Relaxed structures from a DFT study of a free-standing (001) film of 6 cation layers cut from monoclinic (P21/c) Hf0.5Zr0.5O2; Hf and Zr in alternate planes, 2×1 cell, bare, doped with 2 Nd for Hf and 1 O vacancy per 53 Å² cell

They can include metastable forms, forms that only their symmetry keeps from distorting, and reference structures, such as a clean host or a free molecule. Many lattices were held, and may come from another functional. Learned potentials proposed many of the starting structures, and made any amorphous part.

A film (10 Hf, 2 Nd, 47 O and 12 Zr atoms), relaxed in r2SCAN+rVV10:
71
Lattice="10.2174 0 0 0 5.2076 0 0 0 29.5" pbc="T T F"
O 9.221 1.475 7
O 6.873 4.338 7.053
O 4.008 4.401 7.096
O 1.073 4.102 7.239
Hf 8.039 0.358 8.047
Zr 5.478 3.394 8.003
Zr 0.106 2.683 8.138
Hf 2.554 4.861 8.339
O 6.7 1.754 8.606
O 1.65 1.496 8.668
O 8.941 3.978 9.157
O 3.876 3.605 9.477
O 3.845 0.951 9.601
O 9.106 1.347 9.667
O 6.332 4.069 9.794
O 1.254 3.836 9.897
Hf 2.616 2.311 10.516
Hf 7.594 2.506 10.467
Zr 4.803 4.982 10.935
Zr 9.956 5.01 10.868
O 6.363 1.168 11.326
O 1.263 1.065 11.374
O 8.361 3.933 11.811
O 3.227 3.873 11.966
O 3.678 1.316 12.187
O 8.772 1.362 12.172
O 0.507 4.226 12.712
O 5.698 4.159 12.673
Hf 7.265 0.257 13.101
Hf 2.137 0.225 13.155
Zr 9.486 2.813 13.528
Zr 4.362 2.834 13.56
O 5.988 1.595 13.95
O 0.911 1.643 13.951
O 7.912 3.941 14.473
O 2.77 3.942 14.565
O 8.359 1.267 14.741
O 3.252 1.276 14.79
O 5.17 3.605 15.368
O 0.013 3.511 15.461
Hf 6.819 2.399 15.716
Hf 1.715 2.393 15.783
Zr 3.909 4.993 16.21
Zr 9.057 5.029 16.161
O 0.53 0.911 16.517
O 5.546 1.018 16.571
O 7.456 3.917 17.111
O 2.326 3.904 17.199
O 7.935 1.392 17.279
O 2.83 1.38 17.411
O 4.734 4.204 18.041
O 9.749 4.411 18.173
Hf 6.386 0.211 18.308
Hf 1.289 0.271 18.421
Zr 8.598 2.832 18.745
Zr 3.425 2.839 18.893
O 0.02 1.72 19.08
O 5.029 1.48 19.286
O 7.5 1.312 19.725
O 1.852 3.967 19.797
O 7.042 3.988 19.767
O 2.367 1.336 19.996
Zr 6.02 2.436 20.767
O 4.313 3.509 20.811
Zr 0.797 2.434 21.043
O 9.105 3.126 21.001
Nd 8.451 0.146 21.419
Nd 2.787 4.987 21.736
O 0.435 0.611 21.816
O 6.535 1.258 22.222
O 1.876 3.16 22.5

A film (10 Hf, 2 Nd, 47 O and 12 Zr atoms), relaxed in r2SCAN+rVV10:
71
Lattice="10.2174 0 0 0 5.2076 0 0 0 29.5" pbc="T T F"
O 9.236 1.472 7.002
O 6.893 4.337 7.048
O 4.029 4.414 7.101
O 1.102 4.085 7.233
Hf 8.049 0.358 8.05
Zr 5.495 3.399 7.999
Zr 0.121 2.681 8.138
Hf 2.569 4.856 8.344
O 6.707 1.754 8.608
O 1.652 1.482 8.686
O 8.963 3.983 9.148
O 3.893 3.594 9.478
O 3.851 0.943 9.616
O 9.112 1.351 9.673
O 6.351 4.076 9.787
O 1.276 3.838 9.893
Hf 2.626 2.306 10.527
Hf 7.6 2.503 10.468
Zr 4.819 4.974 10.938
Zr 9.974 5.005 10.861
O 6.373 1.166 11.334
O 1.264 1.078 11.401
O 8.386 3.924 11.797
O 3.251 3.862 11.966
O 3.685 1.302 12.204
O 8.786 1.341 12.184
O 5.725 4.136 12.663
O 0.552 4.178 12.669
Hf 7.279 0.246 13.107
Hf 2.145 0.209 13.165
Zr 9.519 2.8 13.515
Zr 4.38 2.827 13.563
O 0.898 1.575 14.009
O 5.987 1.565 13.962
O 7.95 3.923 14.441
O 2.802 3.933 14.565
O 3.259 1.276 14.813
O 8.367 1.261 14.772
O 0.101 3.585 15.375
O 5.206 3.62 15.363
Hf 6.829 2.382 15.723
Hf 1.735 2.391 15.808
Zr 9.068 4.978 16.149
Zr 3.945 4.998 16.214
O 0.46 1.023 16.63
O 5.532 1.066 16.616
O 7.528 3.85 17.041
O 2.382 3.912 17.199
O 7.902 1.305 17.349
O 2.841 1.381 17.445
O 9.898 4.188 18.04
O 4.761 4.259 18.074
Hf 1.327 0.225 18.399
Hf 6.311 0.352 18.424
Zr 8.624 2.764 18.665
Zr 3.54 2.848 18.968
O 10.087 1.383 19.267
O 5.096 1.628 19.399
O 7.241 4.092 19.576
O 1.81 3.91 19.825
O 7.534 1.392 19.938
O 2.356 1.291 20.018
O 9.235 3.281 20.823
O 4.294 3.732 20.825
Zr 8.653 0.007 21.012
Zr 0.811 2.349 21.012
Nd 6.282 2.878 21.232
Nd 2.663 4.932 21.777
O 0.233 0.571 21.859
O 7.215 4.867 22.23
O 1.919 2.979 22.498

A film (10 Hf, 2 Nd, 47 O and 12 Zr atoms), relaxed in r2SCAN+rVV10:
71
Lattice="10.2174 0 0 0 5.2076 0 0 0 29.5" pbc="T T F"
O 9.192 1.51 7.008
O 3.977 4.443 7.116
O 6.839 4.373 7.064
O 1.045 4.137 7.255
Zr 5.446 3.429 8.018
Hf 8.008 0.392 8.055
Zr 0.075 2.717 8.148
Hf 2.523 4.899 8.357
O 6.672 1.791 8.613
O 1.618 1.533 8.688
O 8.91 4.011 9.163
O 3.843 3.644 9.496
O 3.814 0.991 9.619
O 9.077 1.38 9.674
O 6.299 4.104 9.805
O 1.221 3.873 9.919
Hf 2.584 2.348 10.536
Hf 7.568 2.545 10.474
Zr 4.772 5.02 10.95
Zr 9.928 5.051 10.88
O 6.337 1.201 11.327
O 1.232 1.106 11.397
O 8.334 3.978 11.808
O 3.19 3.913 11.988
O 3.648 1.355 12.206
O 8.744 1.41 12.176
O 5.665 4.195 12.683
O 0.465 4.285 12.752
Hf 7.239 0.29 13.097
Hf 2.107 0.268 13.184
Zr 9.469 2.84 13.542
Zr 4.321 2.875 13.576
O 5.956 1.633 13.944
O 0.901 1.702 13.974
O 7.899 3.975 14.457
O 2.73 3.98 14.595
O 8.334 1.295 14.734
O 3.23 1.315 14.818
O 5.139 3.647 15.378
O 10.176 3.495 15.537
Hf 6.779 2.437 15.698
Hf 1.705 2.431 15.837
Zr 9.038 5.072 16.148
Zr 3.878 5.034 16.242
O 0.55 0.887 16.507
O 5.517 1.063 16.587
O 7.454 3.95 17.059
O 7.896 1.418 17.247
O 2.315 3.943 17.237
O 2.837 1.415 17.461
O 4.727 4.252 18.078
Hf 6.351 0.281 18.34
O 9.686 4.527 18.267
Hf 1.297 0.285 18.434
Zr 8.571 2.85 18.622
O 0.083 1.872 18.977
Zr 3.53 2.84 19.013
O 5.129 1.548 19.386
O 7.664 1.297 19.728
O 7.126 4.033 19.664
O 1.819 3.952 19.828
O 2.346 1.318 20.05
O 4.272 3.571 20.89
Zr 0.714 2.422 20.985
Zr 8.522 5.18 21.043
O 9.011 3.175 21.063
Nd 6.265 2.485 21.174
O 0.188 0.54 21.595
Nd 2.693 4.921 21.739
O 7.098 0.432 22.227
O 1.77 3.059 22.492

A film (10 Hf, 2 Nd, 47 O and 12 Zr atoms), relaxed in r2SCAN+rVV10:
71
Lattice="10.2174 0 0 0 5.2076 0 0 0 29.5" pbc="T T F"
O 9.104 1.549 7.009
O 6.774 4.412 7.056
O 3.916 4.504 7.108
O 0.991 4.148 7.227
Zr 5.371 3.479 8.008
Hf 7.919 0.439 8.061
Zr 10.215 2.758 8.138
Hf 2.445 4.93 8.348
O 6.57 1.827 8.634
O 1.513 1.546 8.702
O 8.845 4.068 9.146
O 3.769 3.66 9.477
O 3.714 1.011 9.638
O 8.977 1.435 9.683
O 6.231 4.164 9.797
O 1.16 3.917 9.881
Hf 2.496 2.382 10.542
Hf 7.464 2.573 10.488
Zr 4.691 5.043 10.95
Zr 9.855 5.076 10.852
O 1.125 1.165 11.427
O 6.221 1.263 11.383
O 8.269 4.003 11.796
O 3.146 3.932 11.956
O 3.549 1.377 12.23
O 8.641 1.414 12.189
O 0.47 4.183 12.597
O 5.622 4.176 12.666
Hf 7.145 0.318 13.126
Hf 2.018 0.257 13.17
Zr 9.393 2.886 13.499
Zr 4.273 2.895 13.587
O 0.685 1.529 14.072
O 5.803 1.549 14.081
O 7.869 4.012 14.428
O 2.753 4.013 14.521
O 3.118 1.373 14.82
O 8.213 1.351 14.769
O 0.102 3.796 15.242
O 5.189 3.768 15.421
Hf 1.548 2.421 15.793
Hf 6.688 2.373 15.817
Zr 8.988 5.074 16.086
Zr 3.869 5.11 16.216
O 0.014 1.458 16.8
O 5.245 1.433 16.869
O 7.637 3.743 17.027
O 2.424 3.778 17.069
O 2.459 1.155 17.32
O 7.799 1.147 17.372
O 9.948 4.175 17.902
O 4.454 4.685 18.26
Zr 9.044 2.445 18.42
Nd 3.878 2.45 18.621
Zr 1.395 5.131 18.562
Nd 6.583 4.964 18.782
O 0.111 1.295 19.467
O 7.231 2.788 19.484
O 2.221 3.677 19.741
O 2.542 1.012 20.213
O 4.965 3.427 20.615
O 9.859 3.588 20.602
O 7.637 0.587 20.791
Hf 1.147 2.289 21.133
Zr 3.529 4.677 21.233
Hf 6.479 2.258 21.314
O 5.011 0.856 21.603
Zr 8.953 4.795 21.818
O 0.129 0.979 22.276
O 2.327 3.484 22.291
O 7.61 3.373 22.491

A film (10 Hf, 2 Nd, 47 O and 12 Zr atoms), relaxed in r2SCAN+rVV10:
71
Lattice="10.2174 0 0 0 5.2076 0 0 0 29.5" pbc="T T F"
O 9.046 1.534 7.04
O 6.737 4.427 7.022
O 3.865 4.504 7.081
O 0.948 4.124 7.227
Zr 5.334 3.489 7.967
Hf 7.85 0.431 8.09
Zr 10.158 2.751 8.15
Hf 2.402 4.922 8.332
O 6.519 1.85 8.634
O 1.45 1.529 8.714
O 8.811 4.071 9.154
O 3.741 3.659 9.453
O 3.68 1.015 9.586
O 8.916 1.439 9.715
O 6.213 4.216 9.731
O 1.124 3.918 9.89
Hf 2.465 2.376 10.511
Hf 7.411 2.606 10.49
Zr 4.668 5.061 10.909
Zr 9.822 5.085 10.864
O 1.092 1.178 11.434
O 6.199 1.265 11.369
O 8.249 4.016 11.791
O 3.118 3.941 11.929
O 3.529 1.369 12.172
O 8.613 1.429 12.232
O 5.635 4.129 12.557
O 0.421 4.21 12.655
Hf 1.993 0.264 13.149
Hf 7.127 0.299 13.126
Zr 4.26 2.892 13.512
Zr 9.368 2.876 13.546
O 5.773 1.518 14.047
O 0.671 1.547 14.093
O 7.865 4.024 14.435
O 2.712 3.984 14.488
O 3.09 1.334 14.754
O 8.199 1.376 14.813
O 5.189 3.8 15.209
O 0.062 3.759 15.435
Hf 1.569 2.375 15.814
Hf 6.63 2.414 15.773
Zr 3.855 5.065 16.1
Zr 8.967 5.115 16.184
O 5.105 1.452 16.784
O 0.129 1.417 16.867
O 7.518 3.788 17.015
O 2.51 3.737 17.056
O 7.55 1.166 17.298
O 2.677 1.143 17.375
O 4.842 4.153 17.872
O 9.511 4.699 18.266
Zr 3.91 2.449 18.432
Zr 6.495 5.131 18.529
Nd 8.967 2.45 18.596
Nd 1.431 4.969 18.774
O 5.19 1.264 19.447
O 2.085 2.787 19.483
O 7.292 3.663 19.711
O 7.625 1.006 20.189
O 10.037 3.409 20.604
O 4.7 3.553 20.563
O 2.501 0.583 20.777
Hf 6.225 2.273 21.105
Zr 8.605 4.667 21.206
Hf 1.338 2.25 21.307
O 10.092 0.838 21.582
Zr 3.819 4.778 21.788
O 5.214 0.958 22.249
O 7.394 3.477 22.262
O 2.475 3.369 22.478

A film (10 Hf, 2 Nd, 47 O and 12 Zr atoms), relaxed in r2SCAN+rVV10:
71
Lattice="10.2174 0 0 0 5.2076 0 0 0 29.5" pbc="T T F"
O 9.063 1.489 6.995
O 6.736 4.364 7.023
O 3.879 4.467 7.087
O 0.962 4.081 7.208
Hf 7.871 0.384 8.047
Zr 5.333 3.433 7.976
Zr 10.172 2.701 8.12
Hf 2.405 4.877 8.329
O 6.53 1.786 8.61
O 1.46 1.484 8.7
O 8.811 4.017 9.121
O 3.733 3.608 9.453
O 3.672 0.964 9.615
O 8.933 1.386 9.668
O 6.199 4.135 9.755
O 1.123 3.869 9.869
Hf 2.457 2.334 10.526
Hf 7.426 2.538 10.463
Zr 9.825 5.036 10.835
Zr 4.655 4.998 10.92
O 1.086 1.13 11.428
O 6.18 1.227 11.358
O 8.242 3.963 11.762
O 3.115 3.886 11.933
O 3.514 1.323 12.211
O 8.607 1.374 12.175
O 0.436 4.149 12.595
O 5.6 4.122 12.619
Hf 7.107 0.282 13.097
Hf 1.985 0.217 13.167
Zr 4.249 2.847 13.549
Zr 9.365 2.84 13.485
O 0.661 1.487 14.082
O 5.766 1.495 14.067
O 7.848 3.999 14.383
O 2.71 3.935 14.497
O 3.095 1.307 14.819
O 8.175 1.341 14.759
O 0.04 3.72 15.255
O 5.143 3.72 15.349
Hf 6.625 2.345 15.804
Hf 1.573 2.414 15.782
Zr 8.944 5.047 16.04
Zr 3.835 5.031 16.232
O 0.067 1.393 16.814
O 5.237 1.374 16.906
O 7.604 3.73 16.965
O 2.25 3.898 17.026
O 7.784 1.15 17.342
O 2.513 1.215 17.387
O 9.865 4.253 17.917
O 4.551 4.429 18.117
Zr 9.054 2.46 18.271
Zr 1.319 0.008 18.526
Nd 4.01 2.304 18.764
Nd 6.553 5.04 18.839
O 0.07 1.446 19.484
O 7.4 2.928 19.494
O 2.324 3.731 19.684
O 2.435 1.046 20.23
O 5.113 1.038 20.523
O 5.1 3.61 20.743
O 10.034 3.841 20.682
O 7.71 0.649 20.89
Hf 1.129 2.377 21.142
Zr 3.488 4.696 21.066
Hf 6.63 2.37 21.197
Zr 9.032 4.901 21.925
O 2.416 3.537 22.255
O 0.153 1.156 22.372
O 7.709 3.427 22.505

A film (10 Hf, 2 Nd, 47 O and 12 Zr atoms), relaxed in r2SCAN+rVV10:
71
Lattice="10.2174 0 0 0 5.2076 0 0 0 29.5" pbc="T T F"
O 6.162 5.008 6.982
O 3.321 0.248 7.144
O 0.394 4.739 7.112
O 8.392 2.064 7.232
Zr 4.67 4.162 7.855
Zr 9.551 3.439 8.069
Hf 7.11 1.004 8.242
Hf 1.755 0.4 8.325
O 0.821 2.207 8.633
O 5.781 2.498 8.613
O 8.112 4.516 9.207
O 3.035 4.165 9.357
O 5.552 4.944 9.576
O 0.446 4.574 9.72
O 2.734 1.439 10.013
O 7.943 1.764 10.045
Hf 1.618 3.064 10.548
Hf 6.588 3.267 10.478
Zr 9.165 0.278 10.944
Zr 4.029 0.252 10.955
O 5.285 1.943 11.325
O 0.204 1.858 11.371
O 8.058 3.91 11.87
O 2.957 3.867 11.95
O 5.578 4.328 12.18
O 0.441 4.303 12.264
O 3.225 1.106 12.718
O 8.341 1.096 12.728
Zr 4.498 2.709 13.145
Zr 9.589 2.726 13.171
Hf 1.905 5.005 13.588
Hf 7.045 4.994 13.586
O 0.69 1.424 14.035
O 5.767 1.365 14.062
O 8.1 3.411 14.503
O 3.02 3.463 14.509
O 5.563 3.831 14.776
O 0.439 3.847 14.853
O 7.852 0.615 15.424
O 2.77 0.686 15.368
Hf 1.491 2.272 15.805
Hf 6.636 2.264 15.803
Zr 4.102 4.561 16.118
Zr 9.233 4.583 16.273
O 0.284 0.985 16.753
O 5.52 0.818 16.869
O 2.999 3.017 17.05
O 8.03 2.976 17.087
O 5.449 3.345 17.331
O 0.592 3.5 17.454
O 3.345 0.217 18.014
O 8.721 5.068 18.251
Zr 4.302 1.957 18.359
Nd 9.455 1.985 18.673
Zr 1.846 4.322 18.81
Nd 6.646 4.686 18.774
O 5.995 1.604 19.5
O 0.832 0.635 19.747
O 3.047 2.914 19.663
O 0.604 3.313 20.368
O 8.276 0.905 20.633
O 3.268 0.493 20.797
O 5.688 3.792 20.826
Hf 1.94 1.964 21.285
Hf 6.796 2.086 21.336
Zr 9.721 4.868 21.262
O 8.282 3.461 21.644
Zr 4.364 4.653 21.964
O 0.667 0.81 22.371
O 3.033 3.185 22.442
O 5.666 0.977 22.518

A film (10 Hf, 2 Nd, 47 O and 12 Zr atoms), relaxed in r2SCAN+rVV10:
71
Lattice="10.2174 0 0 0 5.2076 0 0 0 29.4" pbc="T T F"
O 8.512 1.231 7.024
O 0.431 3.925 7.053
O 3.324 3.907 7.221
O 6.132 4.071 7.295
Zr 9.743 2.462 7.987
Hf 7.367 0.108 8.144
Hf 1.833 4.704 8.214
Zr 4.715 3.162 8.377
O 1.163 1.376 8.482
O 6.118 1.548 8.847
O 8.441 3.785 9.095
O 3.579 1.5 9.407
O 0.698 3.643 9.588
O 8.659 1.15 9.707
O 3.245 4.058 9.827
O 5.917 4.064 9.939
Hf 7.277 2.511 10.394
Hf 2.016 2.328 10.488
Zr 4.623 0.311 10.736
Zr 9.63 4.838 10.9
O 1.138 0.68 11.116
O 6.175 1.314 11.538
O 8.221 3.564 11.856
O 3.374 1.76 12.054
O 0.699 3.452 12.151
O 9.008 0.87 12.43
O 4.566 4.423 12.496
Nd 2.046 5.151 13.253
Nd 6.998 5.124 13.411
Zr 9.586 2.527 13.543
Zr 4.448 2.679 13.646
O 6.184 1.914 14.081
O 0.945 1.563 14.242
O 8.339 3.734 14.667
O 3.15 3.77 14.746
O 3.432 1.26 14.929
O 8.439 1.214 15.032
O 0.571 3.9 15.139
O 5.647 4.006 15.204
Hf 1.917 2.454 15.903
Hf 7.061 2.509 15.931
Zr 9.399 5 16.187
Zr 4.215 5.035 16.271
O 5.735 1.188 16.732
O 0.623 1.166 16.804
O 2.657 3.946 17.24
O 7.795 4.021 17.193
O 3.032 1.378 17.603
O 8.115 1.454 17.638
O 0.011 4.177 17.989
O 5.105 4.201 18.004
Hf 6.63 0.318 18.531
Hf 1.501 0.298 18.558
Zr 3.79 2.891 18.889
Zr 8.914 2.906 18.891
O 0.248 1.622 19.43
O 5.365 1.633 19.399
O 2.323 4.045 19.798
O 7.44 4.064 19.773
O 2.613 1.375 20.352
O 7.719 1.381 20.366
O 4.735 3.78 20.677
O 9.855 3.791 20.688
Hf 6.169 2.488 21.246
Hf 1.063 2.489 21.258
Zr 3.467 5.048 21.492
Zr 8.577 5.059 21.493
O 4.993 1.14 22.117
O 10.103 1.144 22.135
O 2.24 3.753 22.376
O 7.339 3.761 22.359

A film (10 Hf, 2 Nd, 47 O and 12 Zr atoms), relaxed in r2SCAN+rVV10:
71
Lattice="10.2174 0 0 0 5.2076 0 0 0 29.3" pbc="T T F"
O 8.559 1.247 6.979
O 0.49 3.937 7
O 3.383 3.924 7.17
O 6.191 4.078 7.246
Zr 9.799 2.477 7.936
Hf 7.419 0.119 8.099
Hf 1.89 4.718 8.163
Zr 4.77 3.174 8.329
O 1.213 1.386 8.431
O 6.166 1.553 8.812
O 8.499 3.8 9.045
O 3.63 1.513 9.352
O 0.756 3.657 9.536
O 8.712 1.164 9.66
O 3.307 4.073 9.777
O 5.98 4.081 9.886
Hf 7.336 2.528 10.348
Hf 2.073 2.345 10.441
Zr 4.688 0.332 10.679
Zr 9.691 4.856 10.847
O 1.198 0.695 11.067
O 6.226 1.344 11.499
O 8.285 3.581 11.805
O 3.436 1.774 11.999
O 0.765 3.465 12.097
O 9.069 0.889 12.377
O 4.638 4.437 12.439
Nd 2.115 5.162 13.201
Nd 7.065 5.139 13.362
Zr 9.655 2.541 13.492
Zr 4.52 2.691 13.586
O 6.255 1.929 14.035
O 1.015 1.578 14.188
O 8.411 3.751 14.615
O 3.225 3.781 14.689
O 3.504 1.272 14.873
O 8.512 1.231 14.982
O 0.644 3.917 15.087
O 5.721 4.024 15.151
Hf 1.991 2.469 15.848
Hf 7.133 2.526 15.881
Zr 9.472 5.018 16.136
Zr 4.289 5.049 16.217
O 5.808 1.203 16.681
O 0.696 1.183 16.751
O 7.869 4.039 17.142
O 2.731 3.962 17.184
O 3.106 1.394 17.548
O 8.188 1.471 17.586
O 0.084 4.194 17.937
O 5.179 4.215 17.951
Hf 1.576 0.314 18.504
Hf 6.704 0.333 18.478
Zr 3.865 2.906 18.835
Zr 8.989 2.922 18.84
O 5.438 1.646 19.348
O 0.322 1.637 19.376
O 2.398 4.061 19.743
O 7.515 4.079 19.721
O 2.687 1.389 20.297
O 7.792 1.396 20.313
O 4.81 3.796 20.622
O 9.93 3.806 20.636
Hf 1.138 2.503 21.205
Hf 6.242 2.502 21.194
Zr 3.542 5.062 21.437
Zr 8.65 5.073 21.439
O 5.066 1.155 22.066
O 10.178 1.158 22.081
O 2.315 3.767 22.321
O 7.412 3.776 22.306

A film (10 Hf, 2 Nd, 47 O and 12 Zr atoms), relaxed in r2SCAN+rVV10:
71
Lattice="10.2174 0 0 0 5.2076 0 0 0 29.5" pbc="T T F"
O 6.652 4.125 7.023
O 3.724 4.243 7.109
O 8.749 1.209 7.235
O 0.918 3.455 7.36
Zr 5.211 3.21 7.924
Hf 7.545 0.097 8.316
Zr 9.912 2.319 8.339
Hf 2.269 4.47 8.413
O 6.257 1.598 8.746
O 0.886 0.76 8.91
O 8.669 3.76 9.37
O 3.679 3.298 9.505
O 6.091 4.094 9.611
O 3.374 0.653 9.69
O 8.608 1.136 9.927
O 1.108 3.487 10.023
Hf 7.08 2.437 10.646
Zr 10.04 5.02 10.595
Hf 2.537 2.128 10.818
Zr 4.568 4.804 10.97
O 6.092 0.904 11.347
O 1.005 1.101 11.56
O 3.151 3.668 12.092
O 5.819 3.542 12.208
O 3.659 1.128 12.314
O 8.251 2.129 12.321
O 9.691 4.447 12.54
Nd 7.243 0.092 13.263
Nd 1.807 5.158 13.523
Zr 4.445 2.631 13.674
Zr 9.506 2.767 13.781
O 1.093 2.028 14.086
O 5.975 1.55 14.327
O 3.189 3.815 14.798
O 8.197 3.88 14.864
O 8.512 1.335 15.037
O 3.317 1.277 15.08
O 5.602 3.894 15.24
O 0.479 4.044 15.325
Hf 6.968 2.496 15.974
Hf 1.913 2.557 15.999
Zr 4.238 5.057 16.29
Zr 9.249 5.079 16.389
O 0.6 1.219 16.786
O 5.703 1.199 16.897
O 2.629 4.058 17.292
O 7.702 3.962 17.352
O 8.107 1.399 17.703
O 2.98 1.486 17.701
O 5.059 4.231 18.089
O 10.149 4.259 18.112
Hf 1.481 0.358 18.603
Hf 6.562 0.336 18.656
Zr 3.752 2.943 18.982
Zr 8.844 2.927 18.989
O 0.227 1.689 19.468
O 5.318 1.674 19.516
O 2.28 4.11 19.862
O 7.379 4.087 19.905
O 2.576 1.429 20.435
O 7.681 1.419 20.449
O 4.696 3.834 20.779
O 9.79 3.814 20.775
Hf 1.023 2.534 21.323
Hf 6.128 2.539 21.349
Zr 3.421 5.106 21.577
Zr 8.531 5.089 21.59
O 4.947 1.19 22.218
O 10.071 1.177 22.194
O 2.188 3.802 22.444
O 7.301 3.797 22.477
